Simulation summary

r²SCAN run on Pd5Te2 in C2/m finished: energy of formation = -0.27 eV per atom
AMSET without the carriers' screening of phonons (r2SCAN's bands fitted to HSE06's, with spin-orbit coupling) run on PN2H in P212121 finished: share of polar phonons in the pure crystal's scattering of holes at 600 K = 97 %, ratio of the best axis's peak power factor with holes at 600 K by AMSET to the worst axis's at that doping = 1.8, peak power factor with holes at 600 K by AMSET along the best axis = 2.9 μW/(cm K²), conductivity with 10¹⁹ holes per cm³ at 600 K by AMSET = 8 S/cm, mobility with 10¹⁹ holes per cm³ at 600 K by AMSET = 5 cm²/(V s)
r2SCAN+rVV10 run on (103)-oriented MgCu2SiTe4 surface in I-42m finished: surface energy = 0.55 J/m²
r²SCAN run on clinopyroxene MnNaGe2O6 finished: volume = 11.6 Å³ per atom
HSE run on PaMoO5 in C2/c finished: net moment = 0.00 μB per atom
r2SCAN+DMFT at 600 K, paramagnetic, with an assumed rate for phonons run on Ni6O7 in R-3, double counting: following, bands: r2scan, kelvin: 600 finished: resistivity at 600 K by DMFT = 267 μΩ cm
Boltzmann equation in the hybrid HSE06 run on CuV2O6 in P-1 (remark: without scattering by spins) finished: ratio of the best direction's lattice thermal conductivity to the worst's at 300 K by the Boltzmann equation in HSE06 = 2.76, lattice thermal conductivity in its worst direction at 300 K by the Boltzmann equation in HSE06 = 2.37 W/(m K), mean lattice thermal conductivity at 300 K by the Boltzmann equation in HSE06 = 4.48 W/(m K), mean lattice thermal conductivity in HSE06 at 300 K in grains of 50 nm = 3.6 W/(m K)
an optimally tuned hybrid with spin-orbit coupling run on spinel In5AgS8 finished: calculated band gap = 1.18 eV [measured: In5AgS8 (Fd-3m): band gap 1.8 eV (300 K)]
full matrix elements in PBEsol, on HSE06's bands run on HgCaO2 in R-3m (remark: not converged) finished: electron mobility from full matrix elements = 50 cm²/(V s)
r²SCAN run on ordered Mg0.2Zn0.8Te in I-4 finished: volume = 29.6 Å³ per atom
Boltzmann equation in the hybrid HSE06 run on Mg2OTe in Pmmn, temperature: 300 finished: mean lattice thermal conductivity at 300 K by the Boltzmann equation in HSE06 = 4.34 W/(m K), lattice thermal conductivity in its worst direction at 300 K by the Boltzmann equation in HSE06 = 2.95 W/(m K), ratio of the best direction's lattice thermal conductivity to the worst's at 300 K by the Boltzmann equation in HSE06 = 1.87, mean width of the phonons, as a share of their frequency, at 300 K by the Boltzmann equation in HSE06 = 3.48 %, share of the lattice thermal conductivity that is tunnelling between modes at 300 K by the Boltzmann equation in HSE06 = 6.96 %
r2SCAN+U run on Cu(IO3)2 in P21 (remark: without scattering by spins) finished: lattice thermal conductivity along a at 300 K by the Boltzmann equation in r2SCAN+U = 1.80 W/(m K), lattice thermal conductivity along b at 300 K by the Boltzmann equation in r2SCAN+U = 1.19 W/(m K), lattice thermal conductivity along c at 300 K by the Boltzmann equation in r2SCAN+U = 1.75 W/(m K), lattice thermal conductivity in its best direction at 300 K by the Boltzmann equation in r2SCAN+U = 2.17 W/(m K), mean lattice thermal conductivity with one isotope of each element at 300 K by the Boltzmann equation in r2SCAN+U = 1.61 W/(m K)
r2SCAN+rVV10 run on Sb2TeSe2 in C2/m finished: net moment = 0.00 μB per atom
r2SCAN+rVV10 run on SnCdAg2Te2Se2 in Fmm2 finished: bulk modulus = 47 GPa
Boltzmann equation in r2SCAN run on Ta4InBi3O16 in P1 finished: share of the lattice thermal conductivity that is tunnelling between modes at 300 K by the Boltzmann equation in r2SCAN = 37.63 %, ratio of the best direction's lattice thermal conductivity to the worst's at 300 K by the Boltzmann equation in r2SCAN = 1.20, lattice thermal conductivity in its worst direction at 300 K by the Boltzmann equation in r2SCAN = 1.56 W/(m K), mean width of the phonons, as a share of their frequency, at 300 K by the Boltzmann equation in r2SCAN = 3.88 %, mean lattice thermal conductivity in r2SCAN at 300 K = 1.75 W/(m K)
r²SCAN run on ZnFe9Ge2 in I4/mmm finished: net moment = 1.91 μB per atom